{"formula": "ZnO", "case": "complex of zinc-site indium and zinc-site silver (In_Zn–Ag_Zn), q = +1, S = 1/2, approximately C1 symmetry", "xc": "DD-PBE0 on HSE06 geometries", "total spin population on the Ag atoms [electrons]": 0.44, "total spin population on the In atoms [electrons]": 0.00, "total spin population on the O atoms [electrons]": 0.54, "total spin population on the Zn atoms [electrons]": 0.02}